First-principles data

Compound  Space group  System  Method  Remark  Average electron effective mass [mₑ]  experiment
kotoite-type B2Mg3O6  -  ε_biax = -1.5% in the (010) plane  GGA-PBEsol  -  0.45  -
CsI  Pm-3m, no. 221  using the TlI cell parameters  GGA-PBE  -  0.43  unstrained CsI (CsCl type, Pm-3m): electron mass = 0.42 m_e (band mass, not polaron mass)
Cd2Cl6Zn  C2/m, no. 12  -  optB86b-vdW  -  0.37  -
O5SbTa  Cmcm, no. 63  -  vdW-DF-cx  -  0.41  -
beta-N4Si3  P63/m, no. 176  uniaxially strained by +1.6% along [0001]  GGA-PBE  -  0.50  N4Si3 (amorphous): electron mass = 0.5 m_e (film, approximate value)
CO6Si2  C2, no. 5  -  GLLB-SC  -  0.56  -
AlN3ScY  Imm2, no. 44  -  BLYP  doubtful  0.34  -
magnesiochromite (Cr2MgO4)  -  -  SCAN  not the ground state  1.03  -
SnO2  P6222  -  GGA-PBEsol  -  0.36  SnO2 (P42/mnm): electron mass = 0.3 m_e (density-of-states)
Hf2LaNaO6  Cmmm, no. 65  -  PBEsol+U  doubtful  0.83  -
CdSe5Zn4  I-4m2, no. 119  ε_biax = +1.2% in the (001) plane  DFT-LDA  -  0.08  -
KTlH4N2  Pm  -  AM05  -  0.49  -
PbZnSSe  Pmm2  -  GLLB-SC  -  0.34  -
Sc2InGaY2N6  C2  -  DFT-LDA  -  0.41  -
2H-CuGaO2  P63/mmc, no. 194  ε_biax = -0.5% in the (11-20) plane  DFT-LDA  -  0.50  -
S2Sn  -  two-dimensional crystal, biaxially strained in plane by +4%  PBE+D3  -  0.39  -
Al2O6PbZr  R32, no. 155  -  vdW-DF-C09  -  1.32  -
KLaO4Ti  P4/nmm, no. 129  -  DFT-LDA  -  0.78  -
Sn3GeO8  Pmmm  -  r²SCAN  -  0.21  -
AlGa2N3  P3m1, no. 156  under an applied pressure of 4 GPa  GGA-PBEsol  -  0.23  -
Al2GaInO6  R3, no. 146  under biaxial strain of -3.6% in the (0001) plane, other dimensions fixed  DFT-LDA  -  0.38  -
Sc5Al3N8  P3m1  -  DFT-LDA  -  0.58  -
MgO5Zn4  R3m, no. 160  under an applied pressure of 20 GPa  GGA-PBEsol  -  0.20  -
perovskite CdO3Sn  -  -  r²SCAN  -  0.19  -